1. amorphous Al2O3 covered by Be: r2SCAN with HSE06 band edges (remark: a learned potential made the glass; doubtful) barrier height Φ_Bp 4.74 eV
2. Cd(0001) on TiSi2(001) (C49 structure): r2SCAN+rVV10 W_sep 1.16 J/m2, metal–substrate work of adhesion W_a (not exceeding 2σ_metal) 0.92 J/m2, contact angle θ 0 degrees, equilibrium interface separation d_eq 2.45 Å
3. amorphous HfO2 covered by largely disordered HfIr, interfacial oxygen 7 nm⁻²: r2SCAN (remark: a learned potential made the glass; this method failed its lab check) gate electrode EWF 3.934 eV
4. I4/mmm WSi2(001) on P212121 KAs(001): r2SCAN+rVV10 with HSE06 band edges (remark: this method failed a lab check: a barrier's change between two metals on one substrate) barrier height Φ_Bn 1.17 eV, barrier height Φ_Bp 0.18 eV